Computed values

With PET-OMat-S (machine-learned potential), we obtain for the point defect V_Al⁰ (site 2 of 4) in Al₄TaTi (No. 38) (36-atom cell, from the pure elements) a formation energy of 1.5 eV.
Calculations on the (11-20) surface plane of PbSn₄S₃Te₂ (No. 160) (6.5 Å film) with DFT-r2SCAN yield an electron affinity of 3.9 eV.
Calculations on the (11-20) surface of CoFe (P-6m2) (6.2 Å film) with PET-OMat-S (machine-learned potential) (remark: not the ground state) yield a surface energy of 2.3 J/m².
Calculations on the point defect Cl_C in Nb₃Ta₃C₂B₄ (No. 164) (1 in 6) with DFT-PBEsol yield a density of states within about 0.4 eV of the Fermi level of 0.286 states/eV per atom.
With DFT-PBE, we obtain for the point defect Ti_Ir⁰ (site 2 of 2) in Ir₂RuTiO₈ (No. 35) (24-atom cell, from the pure elements) a formation energy of -6.4 eV.
Calculations on the (11-20) surface plane of GeSiCSn (No. 160) (5.7 Å film) with DFT-PBE yield a surface energy of 1.1 J/m².
With vdW-DF-C09, we obtain for a sheet of GeBi2Te4 (R-3m) (2 layers) a cleavage energy of 0.4 J/m².
With MACE-MPA-0+D3(BJ) (machine-learned potential), we obtain for Sn₂Hf₄SiGeO₁₆ (No. 115) a highest zone-centre vibration of the computed cell of 955.4 cm⁻¹.
Calculations on thorium silicate (ThSiO₄) (No. 141) with DFT (LDA) yield an electron effective mass of 1.16 electron masses.
Calculations on a two-dimensional structure of WMoS₄ (No. 12) (1 layer) with PET-MAD-S 1.6+D3(BJ) (machine-learned potential) yield a formation energy of -1.0 eV per atom.
With DFT-PBEsol, we obtain for RbBC₇ (No. 38) a calculated band gap of 0.4 eV.
With DFT (LDA), we obtain for the (110) surface plane of Heusler SnCo₂V (8.4 Å film) a density of states within about 0.2 eV of the Fermi level of 1.081 states/eV per atom, a spin polarisation near the Fermi level of -0.43 % and a largest spin moment on one atom of 0.652 μB.
Calculations on the point defect In_Si in MnP-type platinum silicide (25% In) with DFT-PBE yield a density of states within about 0.4 eV of the Fermi level of 0.245 states/eV per atom.
Calculations on a sheet of In2TeSe with DFT-r2SCAN yield a formation energy of -0.6 eV per atom.
Calculations on the point defect V_Zn⁰ (site 4 of 6) in Zn₆S₅Se (No. 156) (36-atom cell, from the pure elements) with PBE+D3(BJ) yield a formation energy of 4.1 eV.
Calculations on Sn₃GeS₈ (No. 10) with PBE0@PBE yield a calculated band gap of 2.6 eV.
With DFT-PBEsol, we obtain for a neutral Ge-on-Si antisite (site 1 of 2) in GeSi3O8 (C2) (24-atom cell, from the pure elements) (remark: doubtful: it includes the strain energy of another functional's geometry) a formation energy of 3.7 eV.
Calculations on Al₇CoTi₄ (No. 47) with MACE-MPA-0 (machine-learned potential) (remark: not the ground state) yield a formation energy of -0.4 eV per atom.
Calculations on Co₃Nb₃Ge₂Si (No. 189) with DFT-PBEsol yield a lattice constant a of 6.197 Å, a lattice constant c of 3.667 Å, a density of 8.560 g/cm³, a mean distance to the nearest neighbour of 2.440 Å and a mean distance from Nb to its 15 nearest neighbours of 2.878 Å.
With DFT (LDA), we obtain for cesium hexafluoroplatinate(IV) (Cs₂PtF₆) (No. 225) a volume of 18 Å³ per atom.
Calculations on the point defect Fᵢ⁰ in chromium(III) fluoride (CrF₃) (No. 167) (32-atom cell) with BLYP yield a net spin moment of the cell of 23 μB and a largest spin moment on one atom of 2.740 μB.
Calculations on Bi substituting for Re in BaReO3 (Pm-3m) (25% Bi) with DFT-r2SCAN yield a lattice constant a of 4.152 Å, a mean distance from the doped site to its 6 nearest neighbours of 2.230 Å and a change in volume per atom of 9.161 %.
With DFT-PBEsol, we obtain for the point defect Ga_Ge in GeSi₂C₂Sn (No. 119) (1 in 5) a density of states within about 0.4 eV of the Fermi level of 0.224 states/eV per atom.
With AM05, we obtain for the (11-20) surface of NaBiSSe (R3m) (4.1 Å film) a calculated band gap of 2.2 eV.
With DFT-PBEsol, we obtain for the (111) surface of L12 TiCo3 (Pm-3m) (8.2 Å film) a magnetic moment of 0.7 μB per atom.
With PBEsol+D3(BJ)+SOC, we obtain for a sheet of CuSe (P4/nmm) (2 layers) a density of states within about 0.2 eV of the Fermi level of 0.721 states/eV per atom.
With DFT-PBE, we obtain for the point defect V_Sc⁰ (site 3 of 3) in Sc₅N₄P (No. 166) (30-atom cell, from the pure elements) a formation energy of 6.2 eV.
Calculations on a neutral W-on-Mo antisite in WMoS3Se (P3m1) (24-atom cell) with PBE+D3(BJ) yield a mean outward shift of the defect site's first shell of neighbours of 0.001 Å and a largest shift of a host atom of 0.005 Å.
With DFT-PBE, we obtain for the (010) surface of FeB-type HfSi (Pnma) (3.8 Å film) a density of states within about 0.2 eV of the Fermi level of 0.620 states/eV per atom.
With DFT-PBE, we obtain for the point defect P_Br in a sheet of Y₂C₂IBr (1 in 4) (remark: doubtful) a work function of 5.0 eV.
Calculations on the (110) surface of CsKSnCl6 (F-43m) (11.2 Å film) with HSE06@PBE yield a calculated band gap of 4.0 eV.
Calculations on the (11-20) surface plane of lithium indium telluride (LiInTe₂) (No. 156) (4.5 Å film) with DFT (LDA) (remark: doubtful: it includes the strain energy of another functional's geometry) yield a surface energy of 0.3 J/m².